Relaxed structures from a DFT study of interstitial H near the interface of ZrO2/SiO2 on Si(001)

They can include metastable forms and reference structures, such as a clean host or a free molecule. Learned potentials proposed many of the starting structures, and made any amorphous part.

A periodic cell (H5O130Si122Zr33, charge -1), relaxed in HSE06:
290
Lattice="10.8885 0 0 0 10.8885 0 1.0815 -0.3679 38.1182" pbc="T T T"
O 3.018 8.234 0.001
O 2.86 2.704 0.215
Si 4.039 3.827 0.315
O 8.316 8.085 0.276
Si 9.459 9.238 0.297
Si 1.597 1.707 0.448
Si 1.998 7.024 0.396
Si 7.195 6.945 0.538
Si 4.102 9.364 0.464
Si 7.509 1.764 0.566
Si 9.174 3.547 0.647
Si 0.242 8.12 1.575
Si 2.824 0.029 1.655
Si 8.477 -0.005 1.736
Si 5.679 2.748 1.675
Si 3.025 5.438 1.742
Si 8.302 5.354 1.838
Si 5.629 8.169 1.787
Si 0.098 2.733 1.886
Si 4.273 1.355 3.008
Si 9.783 6.769 3.029
Si 1.524 9.505 3.033
Si 1.559 4.134 3.096
Si 7.032 9.552 3.079
Si 9.775 1.267 3.222
Si 6.921 4.07 3.191
Si 4.333 6.775 3.162
Si 5.628 0.005 4.416
Si 2.927 2.717 4.404
Si 8.402 8.143 4.399
Si 2.908 8.165 4.42
Si 8.346 2.68 4.472
Si 0.213 5.464 4.47
Si 0.249 10.811 4.524
Si 5.638 5.438 4.564
Si 6.977 1.34 5.817
Si 1.602 1.35 5.815
Si 4.245 4.058 5.837
Si 9.73 4.068 5.805
Si 1.563 6.822 5.816
Si 7.053 6.812 5.832
Si 4.282 9.52 5.795
Si 9.73 9.474 5.83
Si 8.358 -0.026 7.148
Si 2.948 -0.002 7.189
Si 0.212 2.706 7.163
Si 5.633 2.708 7.172
Si 8.39 5.428 7.193
Si 2.905 5.45 7.169
Si 11.09 8.137 7.197
Si 5.659 8.168 7.168
Si 9.713 1.341 8.508
Si 1.557 4.094 8.526
Si 6.996 4.062 8.53
Si 4.291 6.789 8.524
Si 1.567 9.509 8.53
Si 7.023 9.525 8.539
Si 4.308 1.36 8.559
Si 9.739 6.786 8.572
Si 5.69 0.006 9.903
Si 11.054 -0.04 9.862
Si 8.346 2.688 9.886
Si 2.949 2.766 9.874
Si 5.645 5.427 9.893
Si 11.094 5.422 9.921
Si 2.949 8.163 9.889
Si 8.363 8.156 9.914
Si 1.554 1.361 11.111
Si 9.68 4.065 11.236
Si 4.349 9.519 11.234
Si 7.024 1.342 11.322
Si 4.314 4.09 11.308
Si 1.583 6.804 11.251
Si 6.983 6.795 11.259
Si 9.704 9.519 11.3
Si 2.962 0.069 12.44
Si 11.056 2.636 12.477
Si 8.332 5.441 12.615
Si 2.966 5.505 12.642
Si 11.108 8.156 12.612
Si 8.328 -0.056 12.73
Si 5.675 2.716 12.693
Si 5.677 8.166 12.666
Si 1.531 4.028 13.745
Si 1.664 9.59 13.786
Si 4.275 1.3 13.964
Si 9.775 1.307 13.974
Si 9.727 6.8 13.964
Si 7.006 4.105 14.075
Si 4.253 6.912 14.089
Si 7.004 9.46 14.186
Si 2.625 2.51 15.109
Si 10.93 5.164 15.1
Si 0.556 0.17 15.204
Si 8.714 2.945 15.246
Si 3.281 8.773 15.264
Si 5.1 10.388 15.263
Si 5.849 5.76 15.358
Si 8.248 7.835 15.506
O 1.561 1.383 15.612
O 9.835 4.067 15.687
O 7.065 6.755 15.791
H 0.828 5.79 16.182
O 3.041 3.304 16.456
O 8.177 2.183 16.584
O 11.22 10.257 16.613
H 5.381 -0.069 16.661
O 2.511 8.683 16.735
O 5.102 5.419 16.758
O 8.924 8.1 16.98
Si 1.306 9.386 17.6
O 6.482 3.585 17.902
Si 2.58 3.384 18.011
O 10.05 5.94 18.018
Si 7.857 2.746 18.076
O 1.067 4.003 18.11
Si 5.312 4.667 18.171
Si 9.801 7.526 18.242
O 11.242 8.26 18.252
O 9.225 3.512 18.524
O 2.642 1.914 18.643
O 3.827 4.212 18.662
Si 10.505 4.525 18.692
O 1.979 10.284 18.757
O 7.429 1.579 19.076
O 5.936 5.595 19.331
Si 2.067 0.774 19.626
O 9.033 7.777 19.664
O 11.447 1.251 19.993
O 6.616 10.15 20.06
O 10.726 4.773 20.255
Si 7.51 0.6 20.357
O 9.105 0.294 20.493
Si 6.376 5.262 20.861
O 2.946 0.623 20.959
Si 10.359 1.051 21.149
O 7.823 4.611 21.119
Si 9.217 8.043 21.267
Zr 5.957 8.884 21.416
O 5.285 4.23 21.5
O 6.364 6.736 21.539
O 10.403 8.994 21.606
O 3.241 5.808 21.737
O 7.075 1.229 21.762
O 4.109 8.276 21.83
O 10.004 2.449 21.944
Zr 9.718 4.494 21.88
O 9.349 6.64 22.127
O 7.875 8.627 22.068
O 1.544 7.735 22.241
O 2.888 3.2 22.264
Si 3.906 4.438 22.284
Si 3.022 7.246 22.433
O 10.968 0.309 22.452
O 5.31 10.359 22.698
Zr 3.22 1.096 22.893
O 11.283 4.784 23.205
Zr 0.696 9.281 23.195
Zr 7.584 6.712 23.382
O 2.589 10.012 23.407
Zr 6.543 0.905 23.675
O 4.92 2.027 23.686
O 1.607 1.832 23.798
O 3.858 4.699 23.922
O 6.465 5.124 23.892
O 8.853 4.9 23.972
Zr 10.44 1.583 24.089
O 8.404 2.034 24.108
O 3.358 7.293 24.098
O 5.874 7.698 24.093
Zr 1.892 3.841 24.249
Zr 4.413 9.286 24.292
O 11.441 7.888 24.746
Zr 10.43 6.056 24.761
O 10.65 -0.232 24.866
O 8.715 7.46 24.863
O 6.251 10.167 25.007
Zr 7.503 3.664 25.067
Zr 5.03 6.018 25.084
O 3.767 0.382 25.25
O 11.047 3.104 25.369
O 1.402 5.53 25.457
O 6.561 1.712 25.682
O 2.757 3.054 25.988
O 5.621 4.113 25.96
Zr 2.081 7.343 26.106
O 3.678 8.774 26.148
Zr 4.624 2.28 26.155
O 6.696 6.292 26.441
O 9.85 6.048 26.648
O 8.601 9.727 26.646
O 3.734 6.119 26.661
Zr 8.315 7.557 26.901
Zr 10.497 10.432 26.919
Zr 6.776 10.588 26.915
O 1.498 0.814 27
O 8.045 3.716 26.955
O 1.276 9.137 27.035
O 9.971 1.476 27.143
Zr 3.024 10.47 27.058
Zr 1.009 2.759 27.272
O 4.809 0.652 27.54
O 6.462 8.767 27.754
Zr 6.529 4.806 27.929
O 5.109 3.166 28.141
O 1.546 6.731 28.064
O 9.951 7.979 28.177
O 7.383 1.043 28.318
O 10.438 3.932 28.303
Zr 8.924 2.492 28.51
O 2.344 3.831 28.455
O 8.121 6.075 28.582
Zr 3.27 5.725 28.669
Zr 10.078 5.902 28.808
O 5.314 6.086 29.022
O 10.626 10.364 29.021
H 3.592 7.651 29.063
Zr 0.831 8.555 29.137
O 2.704 9.869 29.082
Zr 5.704 1.691 29.398
O 0.941 1.918 29.514
O 7.3 3.42 29.536
Zr 5.605 8.128 29.495
O 5.426 10.495 29.873
O 3.773 1.554 30.07
Zr 2.391 3.012 30.338
O 11.077 6.986 30.287
O 9.281 1.882 30.414
O 2.908 5.144 30.541
O 7.212 8.065 30.561
Zr 10.913 0.52 30.742
Zr 3.628 10.402 30.718
O 9.563 4.629 30.95
O 0.894 9.388 31.063
O 4.474 8.547 31.173
O 5.863 2.523 31.43
Zr 7.93 3.28 31.537
O 1.955 0.891 31.795
O 1.092 3.718 31.838
Si 7.657 8.405 32.066
O 3.536 3.428 32.243
Si 10.605 4.505 32.159
O 7.092 4.955 32.297
O 9.146 7.9 32.314
Zr 11.13 7.902 32.306
O 9.891 0.107 32.441
O 7.465 9.977 32.399
O 2.419 7.244 32.465
Zr 2.531 5.218 32.639
Si 4.841 2.621 32.689
O 7.85 1.735 32.776
O 11.236 5.842 32.796
O 3.179 9.871 32.937
O 6.539 7.621 33.028
Si 8.407 0.253 33.05
O 4.25 1.15 33.078
Si 2.736 0.512 33.181
O 4.751 5.978 33.172
Zr 4.069 8 33.176
O 9.841 3.603 33.307
Si 6.394 5.967 33.311
O 5.436 3.309 34.052
O 11.146 8.704 34.143
O 1.917 0.821 34.507
O 2.432 5.223 34.612
O 8.227 0.061 34.679
O 7.183 5.818 34.739
Si 10.013 3.435 34.946
O 3.413 7.634 35.053
O 11.531 2.901 35.347
O 8.835 2.47 35.45
O 9.62 4.882 35.543
O 9.248 7.436 35.483
O 3.503 2.526 35.571
Si 5.126 2.784 35.569
Si 2.44 6.465 35.638
Si 10.739 8.116 35.57
Si 7.83 1.224 35.722
O 6.223 1.571 35.72
Si 1.97 1.957 35.66
Si 8.473 6.033 35.699
O 11.822 6.982 35.952
O 5.445 3.769 36.84
O 10.783 9.192 36.827
O 1.887 1.238 37.118
O 2.859 5.883 37.109
O 8.171 0.758 37.231
O 7.849 5.979 37.204
H 10.748 3.62 37.449
H 5.835 9.569 37.377

A periodic cell (H9O260Si244Zr66, charge +1), relaxed in HSE06:
579
Lattice="10.8885 10.8885 0 -10.8885 10.8885 0 1.0815 -0.3679 38.1182" pbc="T T T"
O -2.564 8.1 0.225
O -8.042 13.607 0.156
O 2.853 13.608 0.162
O -2.568 18.991 0.221
Si -1.435 9.266 0.304
Si -6.866 14.73 0.292
Si 4.03 14.731 0.306
Si -1.43 20.148 0.291
Si 1.596 1.714 0.442
Si 2.001 7.059 0.437
Si 1.596 12.61 0.437
Si 2.003 17.937 0.395
Si -3.688 6.968 0.525
Si -6.786 9.382 0.454
Si 4.103 9.387 0.464
Si -3.689 17.856 0.521
Si -1.716 3.565 0.65
Si -3.398 12.682 0.592
Si 7.5 12.676 0.609
Si -1.719 14.454 0.64
Si 0.235 8.153 1.591
Si 0.242 19.03 1.571
Si 3.029 5.448 1.745
Si -8.061 10.935 1.651
Si -2.424 10.904 1.739
Si 2.825 10.942 1.652
Si 8.478 10.896 1.743
Si -5.227 13.668 1.68
Si 5.666 13.665 1.687
Si 3.022 16.342 1.736
Si -2.583 5.38 1.829
Si -5.257 8.187 1.775
Si 5.634 8.187 1.776
Si -2.583 16.268 1.824
Si 0.102 2.752 1.877
Si 0.098 13.643 1.871
Si -1.109 6.789 3.029
Si -9.365 9.528 3.025
Si 1.525 9.537 3.033
Si -6.622 12.265 3.005
Si 4.267 12.265 3.009
Si -1.105 17.676 3.02
Si 1.557 4.149 3.093
Si -6.552 6.792 3.149
Si -3.862 9.566 3.076
Si 7.031 9.565 3.077
Si 1.555 15.04 3.088
Si -1.107 1.285 3.216
Si -3.97 4.103 3.185
Si 4.341 6.793 3.153
Si -1.112 12.177 3.211
Si -3.972 14.993 3.18
Si -7.98 8.184 4.409
Si -2.489 8.162 4.4
Si 2.909 8.185 4.411
Si -5.264 10.913 4.411
Si 5.627 10.912 4.41
Si -7.964 13.623 4.406
Si 2.923 13.626 4.404
Si -2.485 19.047 4.397
Si -2.543 2.703 4.459
Si 0.211 5.483 4.465
Si -10.636 10.83 4.521
Si 0.248 10.837 4.523
Si -2.545 13.593 4.457
Si 0.21 16.371 4.462
Si -5.251 5.462 4.562
Si -5.248 16.35 4.564
Si -1.16 4.086 5.796
Si 4.248 4.077 5.83
Si -3.838 6.831 5.83
Si 1.565 6.84 5.804
Si -6.608 9.539 5.785
Si -1.157 9.494 5.822
Si 4.282 9.539 5.786
Si -3.91 12.249 5.804
Si 6.979 12.248 5.804
Si -9.286 12.255 5.813
Si 1.6 12.259 5.813
Si -1.161 14.976 5.795
Si 4.247 14.966 5.829
Si -3.833 17.719 5.83
Si 1.564 17.728 5.803
Si -1.155 20.38 5.822
Si -2.53 10.883 7.139
Si 8.36 10.882 7.138
Si 0.21 2.724 7.157
Si -2.5 5.445 7.188
Si 2.907 5.469 7.161
Si -5.232 8.189 7.163
Si 0.204 8.155 7.19
Si 5.659 8.188 7.162
Si -7.94 10.902 7.186
Si 2.947 10.903 7.184
Si -5.254 13.613 7.166
Si 0.208 13.615 7.157
Si 5.634 13.614 7.165
Si -2.498 16.333 7.19
Si 2.906 16.358 7.161
Si 0.204 19.042 7.191
Si -1.176 1.359 8.5
Si -3.892 4.079 8.522
Si 1.557 4.112 8.514
Si -6.598 6.807 8.516
Si 4.292 6.807 8.515
Si -9.32 9.525 8.524
Si -3.865 9.544 8.527
Si 1.568 9.526 8.523
Si 7.024 9.544 8.527
Si -1.176 12.248 8.499
Si -6.577 12.263 8.55
Si 4.311 12.263 8.549
Si -3.892 14.967 8.523
Si 1.557 15.001 8.515
Si -1.148 6.803 8.561
Si -1.147 17.692 8.562
Si 2.95 2.782 9.863
Si -5.243 5.444 9.886
Si 0.208 5.44 9.912
Si 5.645 5.444 9.886
Si -7.938 8.179 9.886
Si -2.525 8.175 9.903
Si 2.95 8.179 9.884
Si 8.364 8.175 9.904
Si -5.197 10.909 9.897
Si 0.166 10.866 9.852
Si 5.692 10.909 9.896
Si 11.054 10.866 9.853
Si -2.543 13.594 9.881
Si 8.346 13.594 9.88
Si 2.95 13.67 9.862
Si 0.209 16.328 9.913
Si 1.558 1.377 11.098
Si 1.559 12.265 11.097
Si -1.205 4.083 11.222
Si -3.903 6.814 11.245
Si 1.583 6.819 11.244
Si 6.985 6.814 11.245
Si -6.534 9.53 11.227
Si 4.354 9.53 11.225
Si -1.204 14.971 11.222
Si 1.584 17.707 11.246
Si 4.313 4.103 11.296
Si -1.185 9.537 11.289
Si 9.703 9.537 11.29
Si -3.863 12.244 11.314
Si 7.025 12.245 11.313
Si 4.313 14.992 11.296
Si -7.922 10.973 12.426
Si 2.966 10.972 12.426
Si 0.171 2.652 12.46
Si 0.173 13.54 12.459
Si -2.552 5.463 12.6
Si 2.964 5.515 12.633
Si 0.217 8.173 12.603
Si -2.552 16.351 12.599
Si 2.965 16.403 12.634
Si 0.218 19.061 12.603
Si -5.206 8.176 12.663
Si 5.681 8.176 12.662
Si -2.558 10.848 12.725
Si 8.329 10.848 12.725
Si -5.214 13.618 12.684
Si 5.675 13.617 12.684
Si 1.528 4.042 13.733
Si 1.53 14.93 13.734
Si -9.221 9.604 13.767
Si 1.667 9.603 13.768
Si -1.16 6.818 13.958
Si -6.613 12.203 13.953
Si -1.103 12.21 13.954
Si 4.276 12.201 13.953
Si 9.783 12.211 13.956
Si -3.876 15.01 14.049
Si -1.16 17.705 13.955
Si -6.634 6.916 14.082
Si 4.253 6.916 14.081
Si 7.012 15.011 14.05
Si -3.883 9.477 14.18
Si 7.004 9.477 14.179
Si 2.619 2.52 15.095
Si 0.041 5.179 15.091
Si 2.621 13.407 15.095
Si 0.042 16.067 15.089
Si 0.563 0.186 15.186
Si -2.166 2.97 15.217
Si -7.607 8.777 15.239
Si 3.278 8.775 15.241
Si 0.564 11.075 15.187
Si -2.164 13.857 15.214
Si 5.859 5.764 15.347
Si -5.791 10.403 15.252
Si 5.095 10.401 15.254
Si -5.029 5.764 15.35
Si -2.645 7.846 15.501
Si 8.242 7.845 15.497
O 1.562 1.397 15.632
O 1.563 12.284 15.632
O -1.052 4.086 15.696
O -1.051 14.974 15.695
O -3.824 6.765 15.801
O 7.064 6.765 15.8
H 0.823 5.801 16.182
H 0.823 16.691 16.179
O 3.043 3.331 16.44
O 3.048 14.217 16.439
O 0.322 10.253 16.59
O -2.718 13.096 16.552
O 8.167 13.102 16.556
O 0.322 21.141 16.588
O 2.496 8.656 16.712
H -5.515 10.829 16.654
H 5.372 10.829 16.655
O 2.502 19.549 16.711
O 5.146 5.388 16.764
O 5.149 16.278 16.769
O -1.98 8.098 16.995
O -1.977 18.987 16.989
Si 1.294 9.37 17.557
Si 1.297 20.258 17.554
Si 2.588 3.396 17.986
O -0.842 5.939 18.049
Si 2.588 14.283 17.985
O -4.413 14.419 17.981
O 6.477 14.425 17.994
O -0.844 16.824 18.044
O 1.075 4.008 18.126
Si -3.014 13.612 18.052
Si 7.876 13.616 18.058
O 1.073 14.892 18.118
Si 5.322 4.642 18.173
Si -1.094 7.527 18.238
Si 5.321 15.534 18.179
Si -1.089 18.414 18.229
O 0.348 19.149 18.249
O 0.342 8.268 18.259
O -1.656 3.501 18.535
O -1.659 14.386 18.532
O -8.237 12.804 18.607
O 2.654 12.805 18.609
O 3.83 4.21 18.668
Si -0.38 4.517 18.686
O -8.915 10.269 18.718
O 1.978 10.269 18.718
O 3.827 15.102 18.669
Si -0.381 15.402 18.679
O -3.373 12.391 19.024
O 7.521 12.395 19.031
O -4.956 5.574 19.363
O 5.941 5.568 19.354
Si -8.83 11.654 19.548
Si 2.061 11.654 19.549
O -1.854 7.768 19.684
O -1.844 18.663 19.676
O 0.557 1.253 19.948
O 0.558 12.139 19.944
O -4.228 10.106 20.049
O 6.664 10.111 20.053
O -0.172 4.743 20.268
Si -3.343 11.454 20.321
Si 7.547 11.46 20.329
O -0.168 15.628 20.259
O -1.762 11.136 20.558
O 9.128 11.139 20.569
Si -4.514 5.2 20.875
O -7.952 11.486 20.895
O 2.936 11.488 20.898
Si -4.513 16.089 20.869
Si -0.481 1.029 21.137
Si -0.484 11.915 21.13
O -3.065 4.562 21.162
O -3.064 15.456 21.169
Si -1.687 8.002 21.282
Si -1.672 18.896 21.273
Zr -4.904 8.811 21.354
Zr 5.988 8.814 21.355
O -5.603 15.052 21.511
O 5.29 15.052 21.523
O -4.535 6.663 21.591
O 6.352 6.666 21.579
O -0.522 8.96 21.683
O -3.825 12.128 21.703
O 7.064 12.131 21.712
O -0.512 19.857 21.681
O 3.261 5.774 21.762
O 3.264 16.66 21.772
Zr -1.165 4.476 21.88
Zr -1.156 15.362 21.874
O -0.842 2.414 21.967
O -6.74 8.244 22
O 4.148 8.248 21.983
O -0.844 13.3 21.959
O -1.562 6.598 22.142
O -3.038 8.574 22.085
O 7.86 8.569 22.076
O -1.544 17.489 22.127
O 2.846 3.169 22.231
O 2.856 14.055 22.24
Si 3.897 4.376 22.27
O 1.557 7.698 22.254
Si 3.903 15.266 22.284
O 1.557 18.58 22.265
O 0.207 0.299 22.418
O 0.198 11.182 22.411
Si 3.025 7.196 22.472
Si 3.025 18.079 22.487
O -5.483 10.274 22.658
O 5.407 10.278 22.658
Zr -7.762 11.931 22.804
Zr 3.135 11.934 22.808
O 0.399 4.813 23.238
Zr 0.699 9.24 23.206
O 0.4 15.693 23.234
Zr 0.702 20.125 23.216
Zr -3.31 6.638 23.41
O -8.289 9.977 23.373
O 2.6 9.975 23.37
Zr -3.292 17.527 23.384
Zr -4.306 11.757 23.594
Zr 6.586 11.759 23.604
O -6.02 12.816 23.657
O 4.875 12.819 23.671
O 1.62 1.836 23.839
O 1.616 12.717 23.826
O 3.869 4.592 23.928
O 3.868 15.483 23.94
O -4.408 15.909 23.935
Zr -0.445 1.555 24.042
O -2.029 4.879 24.03
O -4.413 5.025 23.958
Zr -0.443 12.446 24.037
O -2.027 15.774 24.017
O 3.352 7.21 24.14
O 5.897 7.614 24.14
O -2.467 12.893 24.093
O 8.422 12.892 24.102
Zr 1.859 3.847 24.248
O -5 7.614 24.165
Zr -6.439 9.208 24.23
Zr 4.449 9.213 24.223
O 3.348 18.097 24.154
Zr 1.86 14.729 24.253
Zr -0.468 6.03 24.831
O 0.57 7.845 24.774
O -0.248 10.636 24.839
O 10.647 10.635 24.843
Zr -0.459 16.924 24.824
O 0.576 18.735 24.786
O -2.168 7.437 24.893
O -2.168 18.337 24.868
O -4.638 10.166 24.981
O 6.238 10.165 24.985
Zr 5.063 5.935 25.076
Zr -3.363 14.511 25.135
Zr 5.036 16.824 25.114
O -7.163 11.204 25.213
O 3.723 11.2 25.21
Zr 7.519 14.513 25.151
O 0.116 3.089 25.355
O 0.119 13.966 25.355
O 1.378 5.494 25.56
O -4.314 12.585 25.609
O 6.578 12.581 25.622
O 1.379 16.378 25.559
Zr -6.353 13.082 25.801
Zr 4.538 13.084 25.817
O 2.719 3.05 26.011
O 2.719 13.917 25.998
Zr 2.137 7.337 26.106
O -7.177 8.77 26.141
O 3.715 8.761 26.138
O -5.285 14.905 26.064
O 5.596 14.906 26.073
Zr 2.145 18.21 26.138
O -4.184 6.282 26.479
O 6.7 6.283 26.461
O 3.756 6.003 26.605
O 8.611 9.769 26.629
O 3.755 16.922 26.645
O -1.095 6.011 26.724
O -2.257 9.739 26.661
O -1.11 16.895 26.702
Zr -2.573 7.56 26.906
Zr 8.31 7.589 26.878
Zr -0.346 10.447 26.906
Zr 10.53 10.428 26.909
Zr -4.046 10.653 26.851
Zr 6.816 10.659 26.861
O 1.483 0.796 27.012
O 1.283 9.13 27.007
Zr -7.847 10.471 27.042
Zr 3.047 10.469 27.038
O 1.488 11.679 27.005
O -2.884 14.64 27.037
O 1.293 20.029 27.015
O -2.892 3.749 27.052
O -0.943 1.471 27.16
Zr 0.936 2.734 27.238
O -0.948 12.36 27.164
Zr 0.949 13.624 27.256
O -6.178 11.819 27.473
O 4.72 11.789 27.471
O 6.493 8.849 27.706
O -4.416 8.866 27.701
Zr -4.382 4.908 28.035
Zr -4.348 15.797 28.017
O -0.901 18.831 28.129
O 1.959 6.886 28.154
O -0.898 7.892 28.227
O 1.895 17.765 28.192
O -0.49 3.919 28.332
O -3.626 12.035 28.296
O 7.266 12.028 28.308
O -0.491 14.817 28.33
O 2.243 3.764 28.494
Zr 3.433 5.449 28.503
Zr -1.989 13.379 28.545
Zr 8.89 13.365 28.548
O 2.256 14.655 28.454
O -5.991 14.623 28.628
O 4.919 14.566 28.623
Zr 3.362 16.364 28.643
O -2.853 6.165 28.696
O -2.852 17.075 28.68
Zr -0.924 5.849 28.905
Zr -0.917 16.769 28.874
O -5.68 6.405 28.995
O 5.189 6.403 28.986
O -8.083 9.688 29.03
O 2.807 9.684 29.026
O -0.244 10.325 29.004
O 10.612 10.331 29.013
Zr 0.864 8.505 29.114
Zr 0.836 19.409 29.129
Zr -5.29 12.754 29.342
Zr 5.605 12.769 29.359
O 0.849 1.865 29.545
Zr -5.121 8.339 29.538
Zr 5.77 8.349 29.549
O 0.89 12.769 29.532
O -3.586 14.344 29.551
O 7.314 14.348 29.57
O -5.483 10.546 29.826
O 5.406 10.497 29.822
O -7.191 12.423 30.027
O 3.727 12.401 30.041
O 0.337 6.846 30.252
O 0.156 17.848 30.258
Zr 2.27 2.929 30.351
H 1.751 5.911 30.365
O -1.646 12.73 30.429
O 9.227 12.728 30.442
Zr 2.342 13.858 30.36
O 2.581 5.371 30.48
O -3.504 8.247 30.522
O 2.863 16.002 30.521
O 7.368 8.225 30.56
Zr -7.278 10.384 30.684
Zr 3.607 10.368 30.691
Zr -0.001 11.364 30.741
Zr 10.846 11.338 30.766
O -1.335 15.514 30.938
O -1.288 4.618 30.957
O 0.916 9.336 31.036
O 0.906 20.253 31.048
O -6.443 8.518 31.075
O 4.437 8.495 31.095
O -5.012 13.341 31.404
O 5.855 13.38 31.423
Zr -2.956 14.127 31.57
Zr 7.928 14.128 31.583
O 1.895 0.882 31.77
O 1.946 11.74 31.77
O 1.115 3.691 31.926
O 1.071 14.574 31.856
O 3.631 3.568 32.024
Si -3.153 8.421 32.089
Si 7.695 8.411 32.13
Si -0.274 4.492 32.199
O 3.53 14.296 32.219
Si -0.297 15.384 32.157
O -3.797 4.933 32.27
O -1.679 7.861 32.299
O -3.846 15.803 32.266
Zr 0.26 18.775 32.334
Zr 0.3 7.899 32.365
O 2.424 18.122 32.436
O -1.73 18.746 32.381
O 2.438 7.217 32.504
O 7.427 9.948 32.531
O -3.391 9.96 32.494
O 9.845 10.94 32.46
O -0.985 10.983 32.458
Si -6.063 13.552 32.628
Zr 2.53 16.085 32.642
Si 4.832 13.491 32.69
Zr 2.564 5.206 32.759
O 0.368 5.831 32.822
O -3.037 12.606 32.811
O 7.824 12.597 32.819
O 0.355 16.719 32.776
O -4.323 7.595 32.924
O 3.189 9.847 32.896
O -7.672 9.891 32.871
O 6.505 7.578 32.95
O 4.241 12.014 33.048
O -6.738 12.128 33.015
Si -2.453 11.141 33.113
Si 8.386 11.126 33.13
O 4.73 5.957 33.185
Zr -6.822 7.983 33.162
Zr 4.099 7.998 33.19
Si -8.194 11.397 33.156
Si 2.731 11.378 33.168
O 4.764 16.871 33.15
O -1.085 3.593 33.307
Si 6.382 5.93 33.301
Si -4.479 5.958 33.284
O -1.093 14.498 33.288
O -5.514 14.226 34.007
O 5.428 14.189 34.036
O 0.276 8.739 34.143
O 0.282 19.607 34.127
O 1.886 0.785 34.489
O 1.912 11.689 34.486
O 2.442 16.128 34.594
O 2.434 5.222 34.675
O -3.683 5.846 34.7
O -2.613 10.967 34.732
O 8.252 10.959 34.749
O -3.687 16.716 34.701
Si -0.888 14.334 34.944
Si -0.897 3.436 34.965
O 3.436 7.629 35.036
O 3.409 18.532 35.005
O 0.625 2.881 35.312
O 0.633 13.78 35.295
O -1.628 7.46 35.441
O -2.083 13.396 35.449
O -1.635 18.349 35.441
O 3.472 2.515 35.51
O -1.255 4.908 35.513
O 3.487 13.418 35.52
O 8.795 13.389 35.465
Si -5.793 13.677 35.541
O -1.25 15.8 35.505
Si -0.151 8.155 35.584
O -4.684 12.473 35.645
Si 1.96 12.836 35.644
Si 5.11 13.676 35.569
Si 2.441 17.366 35.636
Si -0.147 19.029 35.568
Si 1.947 1.927 35.652
Si -2.404 6.058 35.688
Si 2.448 6.496 35.688
Si -3.074 12.143 35.743
O 6.201 12.456 35.708
Si -2.402 16.944 35.685
Si 7.81 12.131 35.772
O 0.941 7.018 35.926
O 0.933 17.881 35.912
O -0.1 9.228 36.823
O -5.47 14.664 36.798
O 5.434 14.674 36.817
O -0.091 20.102 36.81
O 1.88 1.22 37.103
O 2.853 5.915 37.139
O 1.882 12.127 37.096
O 2.867 16.798 37.093
O -3.035 6.005 37.178
O -3.035 16.889 37.175
O -2.77 11.697 37.252
O 8.144 11.677 37.271
H -0.164 3.62 37.434
H -5.058 9.589 37.362
H 5.826 9.586 37.365
H -0.164 14.51 37.426
O -6.788 7.887 38.09
O 4.096 7.89 38.11
